Simulation summary

Within DFT-LDA, Bi<sub>2</sub>Sn<sub>2</sub>Ni<sub>3</sub> (C2/m) is found to have a D(E) averaged from about 0.2 eV below to about 0.2 eV above E<sub>F</sub> of 0.469 states/eV per atom.